First-principles data

When the reaction CoCp(CO)2* → Co(CO)2* + (Cp)* on Si-terminated CoSi2(111) precovered with 5.4 CH3 per nm² (lateral cell area: 1.49 nm²) is calculated with rev-vdW-DF2 (remark: the surface itself rearranges; DFT didn't follow the whole path), the Co-C bond length in the transition state (breaking bond) is 2.71 Å, the modulus of the imaginary harmonic frequency of the transition structure on a rigid slab is 62 cm^-1, the net adsorbate charge at the transition state from Bader analysis is -0.84 e and the ZPE correction to the forward barrier is -0.03 eV.